At the r2SCAN+rVV10 level, a Pca2_1 ZrO2 (101) slab in vacuum (4 cation layers) (P ∥ c, F⁻(ads) on the P+ face and substitutional F_O on the P− face, 1 of each per 37 Å² cell) (remark: not checked against measurements) shows a mean bond length of F bound to 1 cation (at the polarization's negative face) of 1.92 Å, a mean Bader charge of F bound to 1 cation (at the polarization's negative face) of -0.71 e, a mean d(M–O_3c) at the P⁻ surface of 2.13 Å and an average Bader charge of O bonded to 3 cations at the negative polar face of -1.32 e.
According to r2SCAN+rVV10, a free-standing (101) film of 12 cation layers cut from polar orthorhombic (Pca21) Hf0.5Zr0.5O2 (polar axis c, Hf and Zr in alternate planes, with 1 × (F⁻ added on the positive face and O replaced by F on the negative face) per 37 Å² cell) (remark: not checked against measurements) has a mean bond length of F bound to 1 cation (at the polarization's negative face) of 1.91 Å, a mean Bader charge of F bound to 1 cation (at the polarization's negative face) of -0.71 e, a mean d(M–O_3c) at the P⁻ surface of 2.12 Å and an average Bader charge of O bonded to 3 cations at the negative polar face of -1.31 e.
According to r2SCAN+rVV10, a slab model of the monoclinic HfO2 (-111) surface (P21/c, free-standing, 5 cation layers) (surface oxygen replaced by fluorine (2 F per O), 4 O exchanged per side per 44 Å²) (remark: not checked against measurements) has an average bond length d_avg of F at the surface (cation coordination number 1) of 1.88 Å, a mean Bader charge on surface fluorine atoms coordinated to 1 cation of -0.65 e, a mean cation–F bond length for 2-coordinate F at the surface of 2.14 Å, an average Bader charge of surface F_2c of -0.72 e, a mean cation–F bond length for 3-coordinate F at the surface of 2.22 Å and an average Bader charge of surface F_3c of -0.78 e.